We ran DFT (r2SCAN) on Ru6In5P in Immm, orthorhombic (at the lattice parameters of Ru6Al5P) and found that its mean nearest-neighbour distance is 2.479 Å and its mean distance between the indium site and the 14 closest atoms is 2.749 Å.

When Na6AsPS8 in Pm, monoclinic (+2% strain along [001], no Poisson relaxation) is calculated with DFT (r2SCAN), the mean nearest-neighbour distance is 2.334 Å, the minimum distance from P to its nearest neighbors is 2.040 Å and the maximum distance from P to its first-shell neighbors is 2.052 Å.

When Zr2Ta2C3 in C2/m, monoclinic ([001]–[010] shear strain: +1.5%) is calculated with DFT (r2SCAN), the mean nearest-neighbour distance is 2.199 Å, the minimum distance from Ta to its nearest neighbors is 2.157 Å and the maximum distance from Ta to its first-shell neighbors is 2.204 Å.

We ran DFT (PBEsol) on Ru6CoNi3 in P4mm, tetragonal (at the lattice parameters of Fe6CoNi3) and found that its mean nearest-neighbour distance is 2.450 Å and its mean distance between the ruthenium site and the 12 closest atoms is 2.494 Å.

When zinc-blende BeS (ε_biax = +1.5% in the (111) plane, all other strains zero) is calculated with hybrid DFT (HSE06), the mean nearest-neighbour distance is 2.108 Å, the minimum distance from S to its nearest neighbors is 2.108 Å and the maximum distance from S to its first-shell neighbors is 2.126 Å.

We ran DFT (PBEsol) on TiMo2Co in Imm2 (spins up-up-down-down) and found that its mean nearest-neighbour distance is 2.584 Å.

When AlSbSe in P21/m, monoclinic (at the lattice parameters of AlAsSe) is calculated with r²SCAN+D3(BJ), the mean nearest-neighbour distance is 2.475 Å and the mean distance between the antimony site and the 3 closest atoms is 2.750 Å.

We ran DFT (PBEsol) on HoY2O4I in P4/mmm, tetragonal (at the lattice parameters of HoBi2O4I) and found that its mean nearest-neighbour distance is 2.371 Å and its mean distance between the yttrium site and the 4 closest atoms is 2.149 Å.

We ran DFT (PBEsol) on V2AlC in P63/mmc, hexagonal (at the lattice parameters of Ta2AlC) and found that its mean nearest-neighbour distance is 2.298 Å and its mean distance between the vanadium site and the 3 closest atoms is 2.072 Å.

We ran DFT (PBEsol) on AuPF6 in C2/c and found that its mean nearest-neighbour distance is 1.690 Å, its a-axis length is 9.751 Å, its β (conventional cell) is 101.3 degrees and its minimum distance from Au to any other atom is 2.089 Å.

When Ti4Cr3C2N5 in R3m, rhombohedral (at the lattice parameters of Hf4Cr3C2N5) is calculated with DFT (r2SCAN), the mean nearest-neighbour distance is 2.169 Å and the mean distance between the titanium site and the 6 closest atoms is 2.203 Å.

We ran DFT (r2SCAN) on Zr3TiNb2Ge4 in Amm2, orthorhombic ([001]–[010] shear strain: +6.75%) and found that its mean nearest-neighbour distance is 2.628 Å, its minimum distance from Zr to its nearest neighbors is 2.710 Å and its maximum distance from Zr to its first-shell neighbors is 2.886 Å.

When Fe6GaTl in P4/mmm, tetragonal (ε_biax = +1.5% in the (001) plane, all other strains zero) is calculated with DFT (PBEsol), the mean nearest-neighbour distance is 2.572 Å, the minimum distance from Tl to its nearest neighbors is 2.686 Å and the maximum distance from Tl to its first-shell neighbors is 2.708 Å.

When Mn3Sb in Cmcm, orthorhombic (at the lattice parameters of Mn3As) is calculated with DFT (r2SCAN), the mean nearest-neighbour distance is 2.644 Å and the mean distance between the antimony site and the 9 closest atoms is 2.722 Å.

We ran r²SCAN+D3(BJ) on HfSnSe2Te2 in Pm, monoclinic (ε_biax = -3% in the (001) plane, all other strains zero) and found that its mean nearest-neighbour distance is 2.733 Å, its minimum distance from Se to its nearest neighbors is 2.574 Å and its maximum distance from Se to its first-shell neighbors is 2.800 Å.

We ran DFT (r2SCAN) on MgTaCo2 in Fm-3m (on the lattice of MgTaIr2) and found that its mean nearest-neighbour distance is 2.722 Å and its mean distance between the cobalt site and the 8 closest atoms is 2.722 Å.

We ran DFT (r2SCAN) on GeSiO4 in Fdd2 (+3% uniaxial strain along [001], other dimensions held) and found that its mean nearest-neighbour distance is 1.639 Å, its minimum distance from Si to its nearest neighbors is 1.613 Å and its maximum distance from Si to its first-shell neighbors is 1.632 Å.

We ran DFT (PBEsol) on inverse Heusler Fe2CoGe (ε_biax = +2% in the (110) plane, all other strains zero) and found that its mean nearest-neighbour distance is 2.454 Å, its minimum distance from Co to its nearest neighbors is 2.453 Å and its maximum distance from Co to its first-shell neighbors is 2.490 Å.

We ran DFT (r2SCAN) on TiPdNi4 in F-43m, cubic (+2.4% strain along [001], no Poisson relaxation) and found that its mean nearest-neighbour distance is 2.467 Å, its minimum distance from Ti to its nearest neighbors is 2.739 Å and its maximum distance from Ti to its first-shell neighbors is 2.879 Å.

We ran DFT (r2SCAN) on ordered TiSi1.25Ge0.75 in Cm, monoclinic (at the lattice parameters of Zr4Si5Ge3) and found that its mean nearest-neighbour distance is 2.630 Å and its mean distance between the titanium site and the 10 closest atoms is 2.848 Å.

When Pt7Pb in Fm-3m, cubic (ε_biax = +2% in the (110) plane, all other strains zero) is calculated with DFT (r2SCAN), the mean nearest-neighbour distance is 2.843 Å, the minimum distance from Pt to its nearest neighbors is 2.843 Å and the maximum distance from Pt to its first-shell neighbors is 2.899 Å.

We ran DFT (r2SCAN) on ZrNb2Ti3Ge2Si in Amm2, orthorhombic (ε_biax = +2.4% in the (010) plane, all other strains zero) and found that its mean nearest-neighbour distance is 2.650 Å, its minimum distance from Ge to its nearest neighbors is 2.627 Å and its maximum distance from Ge to its first-shell neighbors is 2.843 Å.

We ran DFT (r2SCAN) on Ag5Li3 in P4/mmm, tetragonal (ε_biax = +1% in the (110) plane, all other strains zero) and found that its mean nearest-neighbour distance is 2.844 Å, its minimum distance from Ag to its nearest neighbors is 2.781 Å and its maximum distance from Ag to its first-shell neighbors is 2.930 Å.

We ran DFT (r2SCAN) on Sr6CSeCl6 in P4/mmm, tetragonal (at the lattice parameters of Sr6CTeCl6) and found that its mean nearest-neighbour distance is 2.888 Å and its mean distance between the selenium site and the 6 closest atoms is 3.160 Å.